DFT results

| crystal | symmetry | functional | computed excess of the smallest direct bandgap over the fundamental bandgap at the DD-RSH-CAM level [eV] |
|---|---|---|---|
| SrSbF5 | Pbcm | DD-RSH-CAM with spin-orbit coupling | 0.19 |
| Al₄Sc₂Ba₆O₁₅ | Cc, #9 | DD-RSH-CAM with spin-orbit coupling | 0.00 |
| ZnCN₂ | I4̄2d, #122 | DD-RSH-CAM with spin-orbit coupling | 0.42 |
| Zn2SiO4 | R-3 | DD-RSH-CAM with spin-orbit coupling | 0.00 |
| In2Si2O7 | C2/m | DD-RSH-CAM with spin-orbit coupling | 0.19 |
| CdAg₂SiTeS₃ | Cm, #8 | DD-RSH-CAM with spin-orbit coupling | 0.20 |
| AlLiGeSe₄ | I4̄, #82 | DD-RSH-CAM with spin-orbit coupling | 0.63 |
| Al₂MgSiN₄ | Pmn2₁, #31 | DD-RSH-CAM | 0.14 |
| ZrCuKS₃ | Cmcm, #63 | DD-RSH-CAM with spin-orbit coupling | 0.04 |
| ScAsSe | Pnma, #62 | DD-RSH-CAM with spin-orbit coupling | 0.63 |
| PbSr₂O₄ | Pbam, #55 | DD-RSH-CAM with spin-orbit coupling | 0.24 |
| enargite-type Cu₃PS₄ | - | DD-RSH-CAM with spin-orbit coupling | 0.16 |